First-principles data

fluorinated monoclinic HfO2(-111), with 18.3 F per nm², reaction HfCl2* + 2 F* → Hf vacancy + HfF2Cl2(g) at a top Hf atom (originally bonded to 6 F; already out on the surface, 6.3 Å from its lattice site), in a rebuilt form of the surface, 1.31 nm² cell | ωB97M-V//r²SCAN+rVV10 (remark: not checked against measurements; the surface has many rebuilt forms, and lower ones may exist; the surface is metastable, as it has a lower form) | energy change on desorption of the etch product 2.52 eV